First-principles data

Crystal; Case; Functional; Remark; Result
Si-Si bond breaking by H2O with the aid of F⁻(aq) for silicon modeled as a SiH₂(SiH₃)-SiH₃ cluster; 3 further explicit waters, etchant at 1 mol/L, direct path with no adduct; ωB97M-V/SMD//B3LYP-D4; "this method missed its lab check; no saddle was found, so a constrained structure stands in for it"; ΔG‡ relative to separated reactants at 25 °C (TS1: Si–O forming, Si–Si breaking, H transfer) 109.6 kJ/mol
HNMe2 adsorbed on bare Si(100), with buckled dimers (p(2×2)); coverage 0.85 per nm², intact; r²SCAN+rVV10; this method missed its lab check; adsorption energy, negative when adsorption is favourable -2.02 eV